## ZrCoH3 (space group Cmcm)
r²SCAN results
elastic stiffness C44: 70.9 GPa
elastic stiffness C55: 89.6 GPa
elastic stiffness C66: 85.7 GPa

## Ca2Pd(PO4)2 (space group C2/m)
r²SCAN results
remark: elastically unstable
elastic stiffness C11: 159 GPa
elastic stiffness C12: 59.5 GPa
elastic stiffness C13: 50.1 GPa
elastic stiffness C22: 183 GPa
elastic stiffness C23: 36.4 GPa
elastic stiffness C33: 111 GPa

## Sr3In2Sn2 (space group Immm)
r²SCAN results
elastic stiffness C11: 87.1 GPa
elastic stiffness C12: 16.1 GPa
elastic stiffness C13: 20.9 GPa
elastic stiffness C22: 57.1 GPa
elastic stiffness C23: 16.9 GPa
elastic stiffness C33: 82.4 GPa

## SrPdSnGe2 (space group I4mm)
r²SCAN results
elastic stiffness C11: 98.4 GPa
elastic stiffness C12: 62.4 GPa
elastic stiffness C13: 60.2 GPa
elastic stiffness C33: 104 GPa
elastic stiffness C44: 27.4 GPa
elastic stiffness C66: 25.8 GPa